First-principles data

With PBEsol, we obtain for MoAl3 [I4/mmm] (under uniaxial strain of +1.6% in the [110] direction) a strain averaged over the two transverse directions of -0.266 %.
With PBEsol, we obtain for Ni2Al5 [I4/mmm] (+1.2% uniaxial strain along [110]) a strain averaged over the two transverse directions of -0.314 %.
Calculations on ordered Mg0.25Zn0.75O [P3m1] (under uniaxial strain of -1% in the [0001] direction) with PBE yield a strain averaged over the two transverse directions of 0.312 %.
Calculations on Al3PAsSb [P3m1] (under uniaxial strain of -2% in the [11-20] direction) with PBE yield a strain averaged over the two transverse directions of 0.470 %.
Calculations on MgScPtSi [P63mc] (under uniaxial strain of -4.5% in the [1-100] direction) with PBEsol yield a strain averaged over the two transverse directions of 1.738 %.
Calculations on Ti2NbTa2C5 [R3m] (under uniaxial strain of -2% in the [0001] direction) with PBEsol yield a strain averaged over the two transverse directions of 0.492 %.
Calculations on ScCu2InO4 [P-3m1] (under uniaxial strain of +1% in the [1-100] direction) with PBE yield a strain averaged over the two transverse directions of -0.235 %.
With PBE, we obtain for InGaSb2 [P3m1] (+1% uniaxial strain along [1-100]) a strain averaged over the two transverse directions of -0.229 %.
Calculations on ordered Mg0.5Cd0.5S [P3m1] (under uniaxial strain of +1.5% in the [11-20] direction) with PBE yield a strain averaged over the two transverse directions of -0.527 %.
With PBE, we obtain for CoNiCu [P3m1] (-2% uniaxial strain along [1-100]) a strain averaged over the two transverse directions of 0.648 %.
With PBE, we obtain for ordered W0.5Mo0.5N [P3m1] (under uniaxial strain of +0.5% in the [11-20] direction) a strain averaged over the two transverse directions of -0.153 %.
With PBE, we obtain for chalcopyrite copper aluminium ditelluride (under uniaxial strain of +1.2% in the [110] direction) a strain averaged over the two transverse directions of -0.339 %.
With PBEsol, we obtain for Na2SrV4O12 [P4/nbm] (-1.5% uniaxial strain along [110]) a strain averaged over the two transverse directions of 0.505 %.
With PBE, we obtain for Hf2CN [R-3m] (+0.5% uniaxial strain along [100]) a strain averaged over the two transverse directions of -0.107 %.
With PBEsol, we obtain for TiW3C2N2 [P3m1] (+0.8% uniaxial strain along [1-100]) a strain averaged over the two transverse directions of -0.184 %.
Calculations on gallium mononitride (under uniaxial strain of +2% in the [1-100] direction) with PBEsol yield a strain averaged over the two transverse directions of -0.474 %.
With PBEsol, we obtain for TiCrAlC [P3m1] (under uniaxial strain of -1.5% in the [0001] direction) a strain averaged over the two transverse directions of 0.364 %.
Calculations on ZrHfMo4N6 [P-3m1] (under uniaxial strain of -1% in the [0001] direction) with PBEsol yield a strain averaged over the two transverse directions of 0.277 %.
Calculations on WMo3Se2Te6 [P3m1] (under uniaxial strain of -0.75% in the [0001] direction) with rVV10 yield a strain averaged over the two transverse directions of 0.070 %.
With rVV10, we obtain for GeBiSbTe4 [R-3m] (under uniaxial strain of -1% in the [1-100] direction) a strain averaged over the two transverse directions of 0.258 %.
Calculations on TiCr3Al2C2 [P3m1] (under uniaxial strain of +2.4% in the [11-20] direction) with PBEsol yield a strain averaged over the two transverse directions of -0.511 %.
With PBE, we obtain for HfNbO4 [P-4m2] (under uniaxial strain of -3.6% in the [110] direction) a strain averaged over the two transverse directions of 1.153 %.
Calculations on CeCdCuO4 [I4mm] (under uniaxial strain of +1.5% in the [110] direction) with r2SCAN yield a strain averaged over the two transverse directions of -0.397 %.
With r²SCAN+D3(BJ), we obtain for tungstenite (tungsten(IV) sulfide) [P63/mmc] (under uniaxial strain of -2.25% in the [11-20] direction) a strain averaged over the two transverse directions of 0.403 %.
Calculations on copper monoxide [P42/mmc] (under uniaxial strain of +1.2% in the [001] direction) with PBE yield a strain averaged over the two transverse directions of -0.520 %.
Calculations on ordered Hf0.5Zr0.5Se2 [I-4m2] (under uniaxial strain of +3% in the [001] direction) with PBEsol yield a strain averaged over the two transverse directions of -0.180 %.
Calculations on Ti3VC2N2 [R-3m] (under uniaxial strain of -1.6% in the [0001] direction) with PBE yield a strain averaged over the two transverse directions of 0.393 %.
Calculations on Hf3Ta2WN6 [P-6] (under uniaxial strain of +1.2% in the [1-100] direction) with PBE yield a strain averaged over the two transverse directions of -0.300 %.
Calculations on CdInTeSe [P4/mmm] (under uniaxial strain of +3% in the [110] direction) with PBEsol yield a strain averaged over the two transverse directions of -0.604 %.
With PBEsol, we obtain for Na2Mn2AsSb [P4mm] (under uniaxial strain of -2.4% in the [110] direction) a strain averaged over the two transverse directions of 0.595 %.
Calculations on CoCu [P-6m2] (-0.8% uniaxial strain along [11-20]) with PBEsol (remark: doubtful) yield a strain averaged over the two transverse directions of 0.269 %.
Calculations on Ti2Nb2Co5Ni [P4/mmm] (under uniaxial strain of -0.75% in the [110] direction) with PBE yield a strain averaged over the two transverse directions of 0.248 %.